Computed values

- bare wurtzite ZnO(10-10), surface Zn atom (bonded to 3 O, and to N of the adsorbate; level with the adsorbate-free surface's top heavy atom; one of 2 alike) beside the adsorbed product of the step ZrCp(NMe2)3 → Zr(C5H5)(NMe2)2* + NMe2*, coverage 0.75 per nm²: r2SCAN ΔSCF on r2SCAN+rVV10 geometries (remark: its lab check passed, but had no case like this; its calibration, in a metal, may not carry over; the product may have lower forms) EB(Zn 2p3/2) (adsorbate-free surface E_vac = 0, calibrated to one experimental line) 1026.74 eV